DFT results

With r2SCAN molecular dynamics, we obtain for one impact of a neutral 5 eV Cl atom on bare Ru(0001) (incident along the normal, on a line that passes 0.77 Å from Ru at the top and 1.30 Å from Ru 2.0 Å below the top, slab at 0 K) (remark: not checked against measurements; one trajectory, not a mean) a relaxed retained-Cl depth below the host's top atom, negative above it of -2.0 Å and a N_broken, slab bonds still broken between remaining atoms after relaxing of 0.00.